DFT results

Calculations on a single Ag adatom on the Os(0001) surface with r2SCAN+rVV10 yield a distance to the nearest Os atom (at its lowest site) of 2.75 Å, a height above the clean surface's outermost atom (at its lowest site) of 2.24 Å, a Bader charge (at its lowest site) of 0.13 e, a magnitude of its Hirshfeld spin moment (at its lowest site) of 0.00 μB and an energy in the hcp hollow less that in the fcc hollow of 0.002 eV.